Simulation summary

Compound; Symmetry; Case; Method; Result
Sr3(BO3)P; P6_3/mmc; n-type conduction; r2SCAN + spin-orbit coupling; "Seebeck coefficient α for a doping density of 1e+18/cm³ at 300 K -389 μV K⁻¹; Seebeck coefficient α for a doping density of 1e+19/cm³ at 300 K -219 μV K⁻¹; Seebeck coefficient α for a doping density of 1e+20/cm³ at 300 K -146 μV K⁻¹; Seebeck coefficient α for a doping density of 1e+21/cm³ at 300 K -77 μV K⁻¹"
GaNbO4; Pnc2; -; r2SCAN; "highest phonon frequency ω_max 854 cm-1; mean vibrational frequency 386 cm-1; Debye characteristic temperature from the first moment of the phonon spectrum 740 K; maximum phonon gap 0 cm-1; ZPVE 71.8 meV per atom; heat capacity per unit mass at constant volume and 298 K 0.489 J/(g K)"